r2SCAN meta-GGA predicts that the (100) surface of tetragonal Hf2Co (I4/mcm, No. 140) has an E_surf of 2.10 J/m².
r2SCAN+rVV10 predicts that the (001) surface of tetragonal ZnInAsSe (P-4m2, No. 115) (remark: may be polar) has an E_surf of 1.46 J/m².
r2SCAN meta-GGA gives the (101) surface of orthorhombic CaIr3Si2 (Imma, No. 74) (differently terminated) an E_surf of 1.78 J/m².
r2SCAN meta-GGA predicts that the (110) surface of YMn2B6 (Immm) has an E_surf of 2.45 J/m².
r2SCAN meta-GGA gives the (100) surface of tetragonal Fe3Au (P4/mmm, No. 123) an E_surf of 1.87 J/m².
r2SCAN meta-GGA gives the (10-11) surface of rhombohedral Ca2PF (R-3m, No. 166) (remark: may be polar) an E_surf of 0.78 J/m².
r2SCAN meta-GGA predicts that the (110) surface of cubic Li2S has an E_surf of 0.53 J/m².
r2SCAN meta-GGA gives the (031) surface of orthorhombic Gd3Os (Pnma, No. 62) an E_surf of 1.00 J/m².
r2SCAN meta-GGA gives the (100) surface of MgAgAs-type PrPtBi an E_surf of 0.99 J/m².
r2SCAN meta-GGA gives the (010) surface of orthorhombic Nd11Cu4In9 (Cmmm, No. 65) an E_surf of 1.16 J/m².
r2SCAN meta-GGA predicts that the (10-11) surface of α-MnAs (P6_3/mmc, No. 194) has an E_surf of 0.94 J/m².
r2SCAN+rVV10 gives the (21-30) surface of hexagonal CsMgCl3 (P6_3/mmc, No. 194) an E_surf of 0.27 J/m².